r2SCAN predicts that the (10-10) surface of Ag3Sn (space group P63/mmc) (10.3 Å film) has an electron work function of 4.33 eV.